| crystal | symmetry | system | method | remark | result |
|---|---|---|---|---|---|
| CaY2Te2Se2(001) surface | P2/m | terminated by half a plane of Ca, with Te beneath, from the bulk band edges | DFT-HSE06 | - | valence band maximum below the vacuum level 3.77 eV |
| stannite Cu2ZnGeS4(001) surface | - | terminated by half a plane of Cu, with 2 S beneath | DFT-r2SCAN | - | isotropic surface stress f (tensile positive) -0.2 N/m |
| monoclinic Ga2O3 | - | substitutional sulfur on the oxygen site paired with substitutional zinc on the gallium site | DFT-r2SCAN | - | metastable ε(3+/4+) − E_v -0.36 eV; metastable ε(2+/3+) − E_v 1.22 eV; metastable ε(1+/2+) − E_v 0.36 eV; metastable ε(0/1+) − E_v 1.09 eV; metastable ε(1-/0) − E_v 1.02 eV |
| NdYbS3 | Cmcm | (011) surface, ending in S over S, S and Nd2Yb2 | DFT-r2SCAN | - | work function 6.31 eV |
| Ba2SrTeO6 | R-3 | Sr on Ba's site, in the growth that favours it most | r²SCAN with HSE06 band edges | further charges may be stable | formation energy for E_F in the middle of the band gap 0.18 eV |
| Sn3GeO8 | Immm | - | DFT-r2SCAN | - | energy above the ground-state hull 35 meV per atom; cohesive energy 4.85 eV atom⁻¹; ρ 6.77 g/cm³; energy of formation including the spin-orbit interaction -1.815 eV atom⁻¹ |
| orthorhombic InVO4(110) surface | - | terminated by half a plane of In, with O beneath | DFT-r2SCAN | - | surface energy σ 1.31 J m-2 |
| Sr2Fe3O3Se2(100) surface | Pbam | O-terminated, with Fe and SrSe beneath, from the bulk band edges | DFT-HSE06 | - | electron affinity 1.78 eV |
| BaS3(010) surface | P2_12_12 | terminated by half a plane of S, with S beneath, from the bulk band edges | DFT-HSE06 | - | electron affinity 4.27 eV |
| diamond cubic Si | Fd-3m | substitutional antimony dopant paired with a vacancy | DFT-HSE06 | the host may rearrange around v_Si(-2) | complex binding energy (energy released on pairing) for (Sb_Si-V_Si)^{1-} from Sb_Si^{1+} + V_Si^{2-} 1.65 eV; complex binding energy (energy released on pairing) for (Sb_Si-V_Si)^{2-} from Sb_Si^{1+} + V_Si^{2-} + e⁻ 1.67 eV |
| RhPSe | P2_13 | neutral phosphorus-site vacancy, P-rich | DFT-r2SCAN | ends as Se on P's site beside a vacancy of Se | formation enthalpy 3.00 eV |
| m-ZrO2 | - | interstitial hydrogen paired with interstitial hydrogen | DFT-HSE06 | - | ε(0/2+) − E_v 3.50 eV; E_c − ε(0/2+) 1.71 eV; ε(2-/0) − E_v 4.48 eV; E_c − ε(2-/0) 0.73 eV |
| BaGe2As2 | P42mc | Se on As's site | DFT-HSE06 | - | ε(0/1+) − E_v 0.69 eV; E_c − ε(0/1+) 0.01 eV |
| Mg2SnSiAs4(110) surface | I-4 | As-terminated, with MgSn beneath, from the bulk band edges | DFT-HSE06 | - | electron affinity 3.63 eV |
| Sr2YGaTe5(100) surface | Cmc2_1 | Sr2YGaTe5-terminated, with Sr2YGaTe5 beneath | r²SCAN+rVV10 | - | surface energy σ 0.78 J m-2 |
| C16H12Ag2N8 | P-1 | neutral N vacancy, site 2i at 0.29 0.54 0.6, N-rich | r²SCAN+rVV10 | - | formation enthalpy 1.59 eV |
| ε-Fe5Al8 | - | isolated Mn solute atom | DFT-r2SCAN | it replaces Fe; with a chemical potential of -0.25 eV for the replaced atom | enthalpy of dissolution of the solute from its elemental form -0.52 eV |
| ScPaS4 | C2/m | - | r²SCAN+rVV10 | - | monolayer thickness excluding van der Waals radii 2.82 Å; relaxation strain of the exfoliated layer 0.0 %; d_interlayer (bulk) 5.82 Å; closest interlayer contact distance 3.73 Å |
| Ni0.25Mg1.75V2O7 | P2_1/c | random solid solution | r²SCAN+U | - | alloy mixing energy E_mix 0.1 meV per atom; solid-solution interaction parameter W 0.003 eV per shared site; ρ 3.51 g/cm³; deviation from Vegard's law, (V − V_Vegard)/V_Vegard 0.0 % |
| Nb2Te(001) surface | P4/nmm | Te-terminated, with Nb beneath | r²SCAN+rVV10 | - | cleavage energy E_cl 32.0 meV/Å^2; isotropic surface stress f (tensile positive) 0.1 N/m |
| TaMoO4(010) surface | Cmmm | O-terminated, with TaMoO2 beneath | r²SCAN+U | - | surface energy σ 0.91 J m-2 |
| beta-BaZrF6 | - | interstitial hydrogen, in the growth that favours it most | r²SCAN with HSE06 band edges | - | formation energy for E_F in the middle of the band gap 0.70 eV |
| Mn2Al3(111) surface | P4_132 | terminated by half a plane of Al, with 3 Al and 3 Mn beneath | DFT-r2SCAN | - | surface energy σ 1.50 J m-2 |
| monoclinic HfO2 | - | substitutional barium on the hafnium site paired with an oxygen-site vacancy | DFT-r2SCAN | at or just beyond a band edge in HSE06 | ε(4-/3-) − E_v 5.06 eV |